Computed values

Q: What does DFT-r2SCAN give for Ag5MgY4 (space group No. 123)?
A: The L* value is 78, the a* coordinate in CIELAB color space is 1, the CIELAB yellow-blue coordinate b* is 8 and the C* value in CIELAB color space is 8.

Task: estimate the DFT-r2SCAN result for Ni2PtZn (space group I4/mmm).
Answer: density of states at the Fermi level 0.92 per eV per atom

Q: What does DFT-r2SCAN give for AlGe3Y2 (space group No. 62)?
A: The 11 component of the elastic stiffness tensor in Voigt notation is 115 GPa, the 12 component of the elastic stiffness tensor in Voigt notation is 63.5 GPa, the 13 component of the elastic stiffness tensor in Voigt notation is 47.6 GPa, the 22 component of the elastic stiffness tensor in Voigt notation is 134 GPa, the 23 component of the elastic stiffness tensor in Voigt notation is 45.0 GPa and the 33 component of the elastic stiffness tensor in Voigt notation is 143 GPa.

Q: What does DFT-r2SCAN give for YMg5Ag (space group Cmcm)?
A: The real part ε_1 of the complex permittivity for 633 nm light is -16 and the dielectric loss factor ε″ at 633 nm wavelength is 18.

Task: estimate the DFT-r2SCAN result for Ta5Cu (space group C2/m) (remark: metallic, and in good metals electrons carry most of the heat).
Answer: Pugh's ductility index (B/G) 3.12, speed of longitudinal sound waves 4.25 km/s, speed of sound (transverse waves) 2.01 km/s, mean sound velocity v_m 2.26 km/s, T_Debye 261 K and minimum lattice thermal conductivity 0.69 W m-1 K-1

Q: What does DFT-r2SCAN give for G-phase Fe16Si7Ta6 (space group No. 225)?
A: The 11 component of the elastic stiffness tensor in Voigt notation is 316 GPa, the 12 component of the elastic stiffness tensor in Voigt notation is 131 GPa and the 44 component of the elastic stiffness tensor in Voigt notation is 101 GPa.

Q: What does DFT-r2SCAN give for Ti3FeAl3Ge2 (space group P-62m)?
A: The bulk modulus B_0 is 125 GPa.

Q: What does DFT-r2SCAN give for AsIrY (space group No. 189)?
A: The wavelength of the reflectance dip is 460 nm and the reflectivity at the dip wavelength is 40 %.

Q: What does r2SCAN+rVV10 give for Br8KTcTl2 (space group No. 10)?
A: The mean atomic volume is 32.6 Å³/atom.

Task: estimate the DFT-r2SCAN result for Cu4ScTi (space group No. 123).
Answer: average Bader charge of Sc 1.51 e, average Bader charge of Ti 1.35 e and average Bader charge of Cu -0.71 e

Task: estimate the DFT-r2SCAN result for MgPdSn3 (space group No. 12).
Answer: mean atomic volume 23.7 Å³/atom

Task: estimate the DFT-r2SCAN result for CsRbSeF6 (space group P3m1).
Answer: ΔE_f -2.40 eV per atom

Q: What does DFT-r2SCAN give for NiRhPdPt (space group I-4m2)?
A: The EFG V_zz (Ni) is -1.27 ×10²¹ V/m², the electric field gradient asymmetry η at the nickel nucleus is 0.00, the magnitude of C_Q(Ni) is 4.96 MHz, the position of the highest-frequency peak in the nickel NQR spectrum is 2.48 MHz, the EFG V_zz (Rh) is -1.97 ×10²¹ V/m² and the electric field gradient asymmetry η at the rhodium nucleus is 0.00.

Task: estimate the DFT-r2SCAN result for CaRh2Ga9 (space group P6/mmm).
Answer: shear modulus μ 40.2 GPa, E 104 GPa, ν 0.29, theoretical density 6.71 g/cm^3, K 80.0 GPa and elastic anisotropy index Aᵁ 0.27

Q: What does r2SCAN+U give for FeO6SrTe (space group No. 163)?
A: The number of electrons in occupied 2p states per O atom is 5.0 and the DOS-weighted average of E − E_VBM over occupied O 2p states is -2.87 eV.

Q: What does DFT-r2SCAN give for AlRhZnZr (space group No. 216)?
A: The Rh–Al nearest-neighbor distance is 2.74 angstrom, the Zn–Al nearest-neighbor distance is 2.74 angstrom and the Zr–Rh nearest-neighbor distance is 2.74 angstrom.

Task: estimate the DFT-r2SCAN result for AmBa4O5 (space group No. 79).
Answer: barium 5d density of states at the Fermi energy per eV per barium atom 0.045, americium 6d density of states at the Fermi energy per eV per americium atom 0.031, americium 5f density of states at the Fermi energy per eV per americium atom 1.41 and oxygen 2p density of states at the Fermi energy per eV per oxygen atom 0.015

Task: estimate the r2SCAN with spin–orbit coupling result for Ge4O9Sr (space group No. 150).
Answer: energy separation of the spin-split valence bands 9 meV and spin splitting of the conduction band 0.00 meV

Task: estimate the DFT-r2SCAN result for CaPd9Sr2 (space group No. 166).
Answer: density of states at the Fermi level 0.81 per eV per atom

Q: What does DFT-r2SCAN give for AuNi2Pt6 (space group No. 12)?
A: The Ni–Pt nearest-neighbor distance is 2.61 angstrom, the smallest platinum–platinum separation d_min is 2.71 angstrom and the smallest gold–gold separation d_min is 2.75 angstrom.

Q: What does DFT-r2SCAN give for Li3Mn2NpSe6 (space group C2/m)?
A: The density of states at the Fermi level with spin-orbit coupling is 0.43 per eV per atom.

Task: estimate the r2SCAN+rVV10 result for IrS6Sb3 (space group No. 11).
Answer: calculated minimum direct band gap with spin-orbit coupling 0.86 eV

Task: estimate the r2SCAN+U result for CrGdO6Te (space group No. 163).
Answer: Pugh's ductility index (B/G) 2.12, speed of longitudinal sound waves 6.37 km/s, speed of sound (transverse waves) 3.43 km/s, mean sound velocity v_m 3.83 km/s, T_Debye 490 K and minimum lattice thermal conductivity 1.4 W m-1 K-1

Task: estimate the DFT-r2SCAN result for MnRh2Sc (space group No. 225).
Answer: density of states at the Fermi level 0.56 per eV per atom